DFT results

Q: What does r2SCAN+rVV10 give for YPS4 (P21/c, monoclinic)?
A: The V_zz(Y) is -2.62 ×10²¹ V/m², the EFG asymmetry (Y) is 0.84, the V_zz(P) is -1.94 ×10²¹ V/m² and the EFG asymmetry (P) is 0.57.

Q: What does r2SCAN+rVV10 give for Sr2OSe (P21/c, monoclinic)?
A: The V_zz(O) is -1.22 ×10²¹ V/m², the EFG asymmetry (O) is 0.67, the magnitude of the O quadrupole coupling constant is 0.758 MHz, the highest NQR transition frequency for O is 0.212 MHz, the V_zz(Se) is 1.27 ×10²¹ V/m² and the EFG asymmetry (Se) is 0.99.

Q: What does r2SCAN give for Sc2Mn2Ni15 (R-3m, rhombohedral)?
A: The V_zz(Sc) is 2.11 ×10²¹ V/m², the EFG asymmetry (Sc) is 0.00, the magnitude of the Sc quadrupole coupling constant is 11.2 MHz, the highest NQR transition frequency for Sc is 2.41 MHz, the V_zz(Mn) is 4.12 ×10²¹ V/m² and the EFG asymmetry (Mn) is 0.00.

Task: estimate the r2SCAN+rVV10 result for CuIn5Te8 (C2, monoclinic).
Answer: V_zz(Cu) -0.41 ×10²¹ V/m², EFG asymmetry (Cu) 0.91, magnitude of the Cu quadrupole coupling constant 2.20 MHz and highest NQR transition frequency for Cu 1.24 MHz

Q: What does r2SCAN give for Pt2Zn (I4/mmm)?
A: The V_zz(Zn) is -2.68 ×10²¹ V/m², the EFG asymmetry (Zn) is 0.00, the magnitude of the Zn quadrupole coupling constant is 7.92 MHz and the highest NQR transition frequency for Zn is 2.37 MHz.

Q: What does r2SCAN give for La2RhIr4B4 (Fmmm)?
A: The V_zz(B) is 0.63 ×10²¹ V/m², the EFG asymmetry (B) is 0.43, the magnitude of the B quadrupole coupling constant is 0.614 MHz and the highest NQR transition frequency for B is 0.316 MHz.

Q: What does r2SCAN+U give for RbMnCr2O8 (P-1, triclinic)?
A: The V_zz(Rb) is -5.06 ×10²¹ V/m², the EFG asymmetry (Rb) is 0.32, the magnitude of the Rb quadrupole coupling constant is 16.3 MHz, the highest NQR transition frequency for Rb is 8.31 MHz, the V_zz(Mn) is -2.83 ×10²¹ V/m² and the EFG asymmetry (Mn) is 0.11.

Q: What does r2SCAN give for Ti5SiSb2 (I4/mcm, tetragonal)?
A: The V_zz(Si) is 3.67 ×10²¹ V/m², the EFG asymmetry (Si) is 0.00, the V_zz(Sb) is 12.6 ×10²¹ V/m², the EFG asymmetry (Sb) is 0.88, the magnitude of the Sb quadrupole coupling constant is 165 MHz and the highest NQR transition frequency for Sb is 44.6 MHz.

Task: estimate the r2SCAN+rVV10 result for HgTe (P3221).
Answer: V_zz(Te) -31.1 ×10²¹ V/m² and EFG asymmetry (Te) 0.73

Task: estimate the r2SCAN result for Ca4InSn3 (Pmm2).
Answer: V_zz(In) 4.71 ×10²¹ V/m², EFG asymmetry (In) 0.38, magnitude of the In quadrupole coupling constant 87.9 MHz and highest NQR transition frequency for In 14.5 MHz

Q: What does r2SCAN+rVV10 give for AgZnGaTe3 (Cm, monoclinic)?
A: The V_zz(Ga) is -3.66 ×10²¹ V/m², the EFG asymmetry (Ga) is 0.44, the magnitude of the Ga quadrupole coupling constant is 15.1 MHz and the highest NQR transition frequency for Ga is 7.80 MHz.

Q: What does r2SCAN+U give for Ca2FeMoO6 (C2/m)?
A: The V_zz(Ca) is -2.72 ×10²¹ V/m², the EFG asymmetry (Ca) is 0.52, the magnitude of the Ca quadrupole coupling constant is 2.68 MHz, the highest NQR transition frequency for Ca is 0.558 MHz, the V_zz(Fe) is 16.2 ×10²¹ V/m² and the EFG asymmetry (Fe) is 0.11.

Q: What does r2SCAN give for TaRuSi (Pnma, orthorhombic)?
A: The V_zz(Ta) is 9.97 ×10²¹ V/m², the EFG asymmetry (Ta) is 0.76, the magnitude of the Ta quadrupole coupling constant is 764 MHz, the highest NQR transition frequency for Ta is 154 MHz, the V_zz(Ru) is 1.59 ×10²¹ V/m² and the EFG asymmetry (Ru) is 0.28.

Task: estimate the r2SCAN result for CaSc2Ga4 (Immm, orthorhombic).
Answer: V_zz(Ca) 0.78 ×10²¹ V/m², EFG asymmetry (Ca) 0.95, magnitude of the Ca quadrupole coupling constant 0.772 MHz, highest NQR transition frequency for Ca 0.150 MHz, V_zz(Sc) -1.21 ×10²¹ V/m² and EFG asymmetry (Sc) 0.16

Q: What does r2SCAN give for BaSrPd2In2 (P-3m1, trigonal)?
A: The V_zz(Ba) is -8.87 ×10²¹ V/m², the EFG asymmetry (Ba) is 0.00, the magnitude of the Ba quadrupole coupling constant is 50.6 MHz, the highest NQR transition frequency for Ba is 25.3 MHz, the V_zz(Sr) is -2.38 ×10²¹ V/m² and the EFG asymmetry (Sr) is 0.00.

Q: What does r2SCAN+U give for BaMg30NiO32 (P4/mmm, tetragonal)?
A: The V_zz(Ba) is 2.98 ×10²¹ V/m², the EFG asymmetry (Ba) is 0.00, the magnitude of the Ba quadrupole coupling constant is 17.0 MHz, the highest NQR transition frequency for Ba is 8.50 MHz, the V_zz(Ni) is -15.1 ×10²¹ V/m² and the EFG asymmetry (Ni) is 0.00.